monoclinic In7P4As2Sb in Cm, N_P (site 3 of 4), 1/12 substitution by DFT (r2SCAN) → theoretical gap between filled and empty levels 0.000 eV
wurtzite BeO in P63mc, Si substituting for O, 1 in 24 by LAK → theoretical gap between filled and empty levels 1.610 eV
orthorhombic Cd2GeAs4 in Pnma, Zn_As (3-fold site), 1/16 substitution by PBEsol+U → theoretical gap between filled and empty levels 0.000 eV
tetragonal YbMnSb2 in P4/nmm by DFT (PBEsol) (remark: 4f levels left out) → theoretical gap between filled and empty levels 0.000 eV
Ta2Te2Se, isolated sheet by TASK → theoretical gap between filled and empty levels 0.000 eV
SrRuCoO6 in P312, neutral Sr interstitial, 27-atom cell by TM → theoretical gap between filled and empty levels 0.122 eV
trigonal MgYCuP2 in P3m1, In_Mg, 1/9 substitution by DFT (r2SCAN) → theoretical gap between filled and empty levels 0.000 eV
monoclinic MgCd2Se3 in C2/m, Bi_Se (next to 5 Cd and 1 Mg), 1/18 substitution by DFT (PBEsol) → theoretical gap between filled and empty levels 0.000 eV
orthorhombic SrV3O7 in Pmmn, Fe_V (10-fold site), 1/12 substitution by hybrid DFT (HSE06) → theoretical gap between filled and empty levels 2.041 eV, net spin moment of the cell 15 μB, largest spin moment on one atom 3.721 μB
trigonal ordered In0.75Ga1.25NAs in P3m1, Zn_Ga (site 2 of 5), x_Zn = 20% by GAM → theoretical gap between filled and empty levels 0.000 eV
wolframite-type InVO4, Ni_In, 1/4 substitution by DD-r2SCANH → theoretical gap between filled and empty levels 1.568 eV, net spin moment of the cell 3 μB, largest spin moment on one atom 2.060 μB
β-MgMoO4 in C2/m, Bi_Mo (site 1 of 2), 1/4 substitution by DD-RSH-CAM → theoretical gap between filled and empty levels 3.238 eV, net spin moment of the cell 1 μB, largest spin moment on one atom 0.574 μB